{"formula": "(110)-oriented Ga2SiS surface", "sg": "I-42d, No. 122", "case": "11.7 Å thick film", "xc": "HSE", "calculated lowest direct bandgap [eV]": 1.753}
{"formula": "ZrTiC", "sg": "C2/m, No. 12", "xc": "r²SCAN", "minimum interatomic distance [Å]": 2.122}
{"formula": "Nb2Ir9Rh", "sg": "P4/mmm, No. 123", "case": "Au dopant on an Ir site (site 2 of 4), x_Au = 2.78%", "xc": "r²SCAN", "density of states N(E) averaged over approximately E_F ± 0.4 eV [states/eV per atom]": 0.760}
{"formula": "BeCuAgCl4", "sg": "I-4, No. 82", "xc": "TASK", "calculated band gap E_g [eV]": 3.41}
{"formula": "Ti4O", "sg": "Pmmm", "case": "neutral Ti vacancy (site 2 of 6), 30-atom cell, Ti-rich", "xc": "HSE", "remark": "doubtful: it includes the strain energy of another functional's geometry", "formation energy [eV]": 4.04}
{"formula": "LiIrBi2O6", "sg": "R3, No. 146", "case": "Sb dopant on a Bi site (site 2 of 2), site fraction 1/6", "xc": "MACE-MPA-0 (machine-learned potential)", "substitution energy E_sub [eV]": -0.16}
{"formula": "Hf2Zr2NbS10", "sg": "P3m1, No. 156", "case": "Se dopant on a S site (site 4 of 10), site fraction 1/30", "xc": "r²SCAN", "remark": "doubtful: it includes the strain energy of another functional's geometry", "substitution energy E_sub [eV]": 0.43}
{"formula": "Nb6Cu7", "sg": "R-3m, No. 166", "xc": "r²SCAN", "density of states N(E) averaged over approximately E_F ± 0.4 eV [states/eV per atom]": 0.960}
{"formula": "ZrNbTe4", "sg": "C2/m, No. 12", "xc": "r²SCAN", "density of states N(E) averaged over approximately E_F ± 0.4 eV [states/eV per atom]": 0.531}
{"formula": "VPt4Pd2", "sg": "C2/m, No. 12", "xc": "GGA-PBEsol", "average volume per atom [Å3/atom]": 14.5}
{"formula": "Ag3TiF7", "sg": "R3m", "case": "neutral F interstitial, 33-atom cell, from the pure elements", "xc": "GGA-PBEsol", "formation energy [eV]": -0.92}
{"formula": "MgHfPt2Sb2", "sg": "I-42d", "xc": "optB88-vdW", "remark": "doubtful: it includes the strain energy of another functional's geometry", "ΔH_f [eV per atom]": -0.78}